Simulation summary

formula; system; method; remark; result
θ-CuAl₂(001) slab with Al termination and a N(CH₃)₂ adsorbate layer; slab area 1.46 × 10⁻¹⁴ cm² per cell; optB88-vdW//rev-vdW-DF2; "not checked against measurements; the surface itself rearranges"; "adlayer formation energy per adsorbate at 4.8 nm⁻², from CH₄(g), NH₃(g) and H₂(g) 0.91 eV; adlayer formation energy per adsorbate at 5.5 nm⁻², from CH₄(g), NH₃(g) and H₂(g) 1.03 eV"
acetylacetonate (acac) adlayer on Rh(211); 1.78 nm² cell, acac: acetylacetonate; rev-vdW-DF2; not checked against measurements; "adlayer formation energy per adsorbate at 0.6 nm⁻², from CH₄(g), H₂O(g) and H₂(g) 3.63 eV; adlayer formation energy per adsorbate at 1.1 nm⁻², from CH₄(g), H₂O(g) and H₂(g) 3.60 eV; adlayer formation energy per adsorbate at 1.7 nm⁻², from CH₄(g), H₂O(g) and H₂(g) 3.64 eV; adlayer formation energy per adsorbate at 2.2 nm⁻², from CH₄(g), H₂O(g) and H₂(g) 3.64 eV; adlayer formation energy per adsorbate at 2.8 nm⁻², from CH₄(g), H₂O(g) and H₂(g) 4.02 eV; adlayer formation energy per adsorbate at 3.4 nm⁻², from CH₄(g), H₂O(g) and H₂(g) 4.33 eV"
adlayer of TiCp on Si-terminated TiSi(210) (axes b < c < a); slab area 1.95 × 10⁻¹⁴ cm² per cell; RPBE//rev-vdW-DF2; "not checked against measurements; the program warned about an electronic state"; mean formation energy per adsorbate at 4.1 per nm², against Ti(s), CH₄(g) and H₂(g) 6.02 eV
C/Al₃Ta(110) adlayer system with atomic C on the Al termination; slab area 1.4 × 10⁻¹⁴ cm² per cell; RPBE//rev-vdW-DF2; "not checked against measurements; the surface itself rearranges; lies above a mixture of thinner and denser layers in rev-vdW-DF2"; "average formation energy per adsorbate at a coverage of 2.2 nm⁻², relative to gas-phase CH₄ and H₂ 2.88 eV; average formation energy per adsorbate at a coverage of 4.3 nm⁻², relative to gas-phase CH₄ and H₂ 2.74 eV; average formation energy per adsorbate at a coverage of 6.5 nm⁻², relative to gas-phase CH₄ and H₂ 2.59 eV; average formation energy per adsorbate at a coverage of 8.6 nm⁻², relative to gas-phase CH₄ and H₂ 2.54 eV"
N/Mo₅Si₃(110) adlayer system with atomic N on the Si termination; slab area 1.01 × 10⁻¹⁴ cm² per cell; optB88-vdW//rev-vdW-DF2; "not checked against measurements; lies above a mixture of thinner and denser layers in rev-vdW-DF2"; "E_form per adsorbate (mean, 4.0 nm⁻², N₂(g) reference) -0.76 eV; E_form per adsorbate (mean, 6.0 nm⁻², N₂(g) reference) -0.64 eV; E_form per adsorbate (mean, 8.0 nm⁻², N₂(g) reference) -0.58 eV"
atomic oxygen adsorbed as a layer on Si-terminated C54-TiSi₂(111); slab area 1.36 × 10⁻¹⁴ cm² per cell; optB88-vdW//rev-vdW-DF2; "not checked against measurements; the surface itself rearranges; at best metastable in rev-vdW-DF2; may be far too high, as forms that rebuild the surface were set aside"; E_form per adsorbate (mean, 18.4 nm⁻², O₂(g) reference) -3.71 eV
F adlayer on the Ni(111) surface; slab area 0.85 × 10⁻¹⁴ cm² per cell; r2SCAN+rVV10//rev-vdW-DF2; "not checked against measurements; its magnetic state may differ from rev-vdW-DF2's"; E_form per adsorbate (mean, 18.9 nm⁻², F₂(g) reference) -3.00 eV
an adlayer of MoCp on Mo/Si-terminated tetragonal MoSi2(110); 1.61 nm² cell; optB88-vdW//rev-vdW-DF2; "not checked against measurements; at best metastable in rev-vdW-DF2; a forced packing, past saturation; lies above a mixture of thinner and denser layers in rev-vdW-DF2"; mean formation energy per adsorbate at 5.0 per nm², against Mo(s), CH₄(g) and H₂(g) 5.67 eV